{"compound": "freestanding Hf₀.₅Zr₀.₅O₂ membrane with (201) faces and 8 cation layers, derived from the antipolar orthorhombic Pbca polymorph", "system": "Miller indices referred to a 10.0 × 5.2 × 5.1 Å cell, alternating Hf and Zr planes, 6 H₂O adsorbed per 75 Å² cell on each surface", "method": "r2SCAN+rVV10", "remark": "not checked against measurements; some molecules are loosely bound and turn easily; sensitive to the arrangement of H", "effective co-ordination number of cation layer 7, counting inwards from the face whose vacuum level is higher": 6.9, "effective co-ordination number of cation layer 8, counting inwards from the face whose vacuum level is higher": 6.3}